DFT results

formula  symmetry  method  result
Y$_{4}$Ni$_{3}$Au  Pmm2, no. 25  r²SCAN  field gradient Vzz (Au) 21.0 ×10²¹ V/m²; field gradient's asymmetry (Au) 0.83; quadrupole coupling size (Au) 278 MHz; highest NQR line (Au) 154 MHz
Nb2VIr  Ama2  r²SCAN  field gradient Vzz (Ir) -2.25 ×10²¹ V/m²; field gradient's asymmetry (Ir) 0.56
IrSiSe  P2$_{1}$/c, no. 14  r²SCAN  field gradient Vzz (Ir) 14.5 ×10²¹ V/m²; field gradient's asymmetry (Ir) 0.22; quadrupole coupling size (Ir) 286 MHz; highest NQR line (Ir) 144 MHz
Sr$_{2}$PtIn  Amm2, no. 38  r²SCAN  field gradient Vzz (Pt) -19.2 ×10²¹ V/m²; field gradient's asymmetry (Pt) 0.64
Nb2AuGa  P4/mmm  r²SCAN  field gradient Vzz (Au) -25.8 ×10²¹ V/m²; field gradient's asymmetry (Au) 0.00
Cs$_{3}$K$_{2}$OsO$_{6}$  C2/m, no. 12  r²SCAN  field gradient Vzz (Os) 23.5 ×10²¹ V/m²; field gradient's asymmetry (Os) 0.77
La$_{5}$Au$_{2}$Sn  I4/mcm, no. 140  r²SCAN  field gradient Vzz (Au) 8.52 ×10²¹ V/m²; field gradient's asymmetry (Au) 0.64; quadrupole coupling size (Au) 113 MHz; highest NQR line (Au) 60.1 MHz
MoNiPt  Imm2  r²SCAN  field gradient Vzz (Pt) -5.83 ×10²¹ V/m²; field gradient's asymmetry (Pt) 0.33
La$_{7}$Pt$_{3}$  P6$_{3}$mc, no. 186  r²SCAN  field gradient Vzz (Pt) 26.2 ×10²¹ V/m²; field gradient's asymmetry (Pt) 0.72
Sr2PdPt2  C2/c  r²SCAN  field gradient Vzz (Pt) 27.1 ×10²¹ V/m²; field gradient's asymmetry (Pt) 0.84
CaIr$_{2}$Zn$_{4}$  I4/mmm, no. 139  r²SCAN  field gradient Vzz (Ir) -32.3 ×10²¹ V/m²; field gradient's asymmetry (Ir) 0.00
WMnIr$_{2}$  P4/mmm, no. 123  r²SCAN  field gradient Vzz (W) -1.97 ×10²¹ V/m²
La$_{2}$Au$_{2}$In$_{3}$  C2/m, no. 12  r²SCAN  field gradient Vzz (Au) 7.07 ×10²¹ V/m²; field gradient's asymmetry (Au) 0.14
CaYIrGe$_{2}$  C2/m, no. 12  r²SCAN  field gradient Vzz (Ir) 20.7 ×10²¹ V/m²; field gradient's asymmetry (Ir) 0.49; quadrupole coupling size (Ir) 409 MHz; highest NQR line (Ir) 212 MHz
CsAuAl$_{2}$Br$_{8}$  R$\bar{3}$, no. 148  r²SCAN+rVV10  field gradient Vzz (Au) -1.66 ×10²¹ V/m²; field gradient's asymmetry (Au) 0.00
Ti$_{4}$IrC$_{2}$  Cmcm, no. 63  r²SCAN  field gradient Vzz (Ir) -27.3 ×10²¹ V/m²; field gradient's asymmetry (Ir) 0.17; quadrupole coupling size (Ir) 538 MHz; highest NQR line (Ir) 271 MHz
Sc$_{6}$PtAl$_{3}$  P2$_{1}$/m, no. 11  r²SCAN  field gradient Vzz (Pt) 7.73 ×10²¹ V/m²; field gradient's asymmetry (Pt) 0.22
TiRuIrPt  Pmmm, no. 47  r²SCAN  field gradient Vzz (Pt) -5.11 ×10²¹ V/m²; field gradient's asymmetry (Pt) 0.28
ZrPdAu  I4mm  r²SCAN  field gradient Vzz (Au) -15.6 ×10²¹ V/m²; field gradient's asymmetry (Au) 0.00; quadrupole coupling size (Au) 206 MHz; highest NQR line (Au) 103 MHz
Sc5Mg4Pt4  I4/m  r²SCAN  field gradient Vzz (Pt) 22.1 ×10²¹ V/m²; field gradient's asymmetry (Pt) 0.98
Fe$_{4}$Au  I4/m, no. 87  r²SCAN  field gradient Vzz (Au) 16.6 ×10²¹ V/m²; field gradient's asymmetry (Au) 0.00; quadrupole coupling size (Au) 219 MHz; highest NQR line (Au) 110 MHz
Pr3OsO7  Cmcm  r²SCAN  field gradient Vzz (Os) 18.5 ×10²¹ V/m²; field gradient's asymmetry (Os) 0.23; quadrupole coupling size (Os) 386 MHz; highest NQR line (Os) 195 MHz
Ag$_{4}$AuBr$_{5}$  R3m, no. 160  r²SCAN+rVV10  field gradient Vzz (Au) 12.2 ×10²¹ V/m²; field gradient's asymmetry (Au) 0.00; quadrupole coupling size (Au) 162 MHz; highest NQR line (Au) 80.8 MHz
HfTiPt2  Amm2  r²SCAN  field gradient Vzz (Hf) 1.99 ×10²¹ V/m²; field gradient's asymmetry (Hf) 0.03; quadrupole coupling size (Hf) 162 MHz; highest NQR line (Hf) 34.8 MHz